Calculated properties

With r²SCAN, we obtain for a neutral missing gallium atom in Ga1 In1 S3 (R3c, No. 161) (30 atoms per supercell, pure elements as reference) (remark: doubtful: it includes the strain energy of another functional's geometry) an E_form of 5.06 eV.
Calculations on a neutral Ni vacancy in NiAl3 (Cmmm) (48-atom cell, Ni-rich) with r²SCAN yield an E_form of 1.62 eV.
Calculations on a neutral missing oxygen atom (next to 2 Ge) in Ge1 N2 O1 Si1 (Cm, No. 8) (30 atoms per supercell, pure elements as reference) with r²SCAN (remark: doubtful: it includes the strain energy of another functional's geometry) yield an E_form of 3.22 eV.
Calculations on a neutral missing selenium atom (site 2 of 2) in gamma-InSe (28-site supercell, μ_In at the In-rich limit) with PBE+D3 (remark: doubtful: it includes the strain energy of another functional's geometry) yield an E_form of 0.99 eV.
Calculations on a neutral missing selenium atom in ordered GaTe₀.₅Se₀.₅ (P6̄m2, No. 187) (32 atoms per supercell, pure elements as reference) with MACE-MPA-0+D3(BJ) (machine-learned potential) yield an E_form of 3.00 eV.
With PET-OMAD-S (machine-learned potential), we obtain for a neutral magnesium-on-platinum antisite (next to 2 Li, 2 Mg and 8 Pt) in Li1 Mg1 Pt4 (P6̄, No. 174) (36 atoms per supercell, pure elements as reference) an E_form of -0.61 eV.
With PET-OMat-S (machine-learned potential), we obtain for a neutral interstitial lithium atom in ordered Ge₀.₄Si₀.₆ (Cm, No. 8) (30-site supercell, μ_Si at the Si-rich limit) an E_form of 0.09 eV.
With MACE-MPA-0 (machine-learned potential), we obtain for a neutral interstitial hydrogen atom in ordered Sn₀.₅Ge₀.₂₅Si₀.₂₅O₂ (Cmmm, No. 65) (24 atoms per supercell, pure elements as reference) an E_form of 0.15 eV.